Computed values

We ran r²SCAN on Hf2ZrCN2 [P3m1, #156] (+3% uniaxial strain along [11-20]) and found that its average Poisson strain is -0.647 %.
When SiC [P-6m2] (-2% uniaxial strain along [0001]) is calculated with r²SCAN+rVV10, the average Poisson strain is 0.007 %.
We ran HSE06 on ordered Cd0.2Zn0.8Se0.4Te0.6 [R3m, #160] (-1% uniaxial strain along [1-100]) and found that its average Poisson strain is 0.286 %.
When ZrSn2S2Se4 [P3m1, #156] (+2.4% uniaxial strain along [0001]) is calculated with r²SCAN+D3(BJ), the average Poisson strain is -0.126 %.
We ran r²SCAN on ZrTi2AgN [P4/mmm, #123] (-1% uniaxial strain along [110]) and found that its average Poisson strain is 0.266 %.
We ran r²SCAN+D3(BJ) on TaPt2S3Se3 [P3m1, #156] (-2.4% uniaxial strain along [1-100]) and found that its average Poisson strain is 0.944 %.
When In3AlAs2Sb2 [P3m1] (-1% uniaxial strain along [0001]) is calculated with r²SCAN, the average Poisson strain is 0.232 %.
When Si3Ge2Sn [I-4m2, #119] (-2.4% uniaxial strain along [001]) is calculated with r²SCAN, the average Poisson strain is 0.696 %.
We ran HSE06 on AcScTeO6 [P312, #149] (+1% uniaxial strain along [0001]) and found that its average Poisson strain is -0.241 %.
We ran HSE06+D3 on SiAsS [P-1, #2] (+1.2% uniaxial strain along [100]) and found that its average Poisson strain is -0.226 %.
We ran r²SCAN on CaPd2Sn [R-3m, #166] (+3% uniaxial strain along [1-100]) and found that its average Poisson strain is -1.205 %.
We ran HSE06 on kesterite CZTS (+1% uniaxial strain along [001]) and found that its average Poisson strain is -0.381 %.
We ran r²SCAN on In4Ga2As3Sb3 [P3m1, #156] (+1% uniaxial strain along [1-100]) and found that its average Poisson strain is -0.250 %.
We ran r²SCAN+D3(BJ) on ordered TaSnS3.5Se0.5 [P3m1, #156] (+0.75% uniaxial strain along [11-20]) and found that its average Poisson strain is -0.178 %.
We ran r²SCAN on InAl2P3 [I-4m2, #119] (+3% uniaxial strain along [001]) and found that its average Poisson strain is -0.962 %.
When In6P3AsSb2 [P3m1, #156] (-0.5% uniaxial strain along [1-100]) is calculated with r²SCAN, the average Poisson strain is 0.163 %.
We ran r²SCAN on magnesium boron nitride [P4/mmm, #123] (-2.4% uniaxial strain along [110]) and found that its average Poisson strain is 0.777 %.
We ran r²SCAN on AlBP2 [P3m1, #156] (-1% uniaxial strain along [11-20]) and found that its average Poisson strain is 0.165 %.
When NaBaSF [P4/nmm, #129] (+2.4% uniaxial strain along [001]) is calculated with r²SCAN, the average Poisson strain is -0.682 %.
We ran HSE06 on ordered CdS0.6Se0.4 [I-4m2, #119] (-2% uniaxial strain along [001]) and found that its average Poisson strain is 0.833 %.
We ran r²SCAN on ScZn2SbO6 [R3, #146] (+3.6% uniaxial strain along [0001]) and found that its average Poisson strain is -0.875 %.
We ran r²SCAN on In4Bi [P-3m1, #164] (+0.8% uniaxial strain along [1-100]) and found that its average Poisson strain is -0.322 %.
We ran r²SCAN on Cs3AgTe [P63/m, #176] (-1% uniaxial strain along [0001]) and found that its average Poisson strain is 0.218 %.
When ordered PbS0.4Se0.4Te0.2 [R3m, #160] (+1% uniaxial strain along [0001]) is calculated with HSE06, the average Poisson strain is -0.323 %.